Computed values

r²SCAN gives the Si-doped (10-13)[1-210] symmetric tilt GB in hcp Ru (solute on the roomiest Ru site, 0.67 nm² of boundary per solute atom) (remark: this method missed its lab check) an energy of the segregated solute minus that of the solute on a substitutional site in bulk Ru of -0.10 eV.